triclinic Al<sub>2</sub>Ga<sub>2</sub>P<sub>3</sub>As (space group P1, triclinic), neutral As<sub>P</sub> defect (site 5 of 6), 32-atom cell, chemical potentials of the pure elements by LDA (remark: doubtful: it includes the strain energy of another functional's geometry) -> formation energy E<sub>f</sub> 0.18 eV
orthorhombic CoCuLuAsP (space group C222<sub>1</sub>, orthorhombic) by PBEsol+DMFT -> calculated E<sub>gap</sub> 0.00 eV